Simulation summary

RbLi4NbO5 (space group P-1) | DFT-r2SCAN | electron effective mass in a direction tilted 20 degrees from the a axis 2.4 m_0 | electron effective mass along a direction 31° from [01$\bar{1}$] 7.8 m_0 | electron effective mass along a direction 10° from [1$\bar{1}$$\bar{1}$] 19 m_0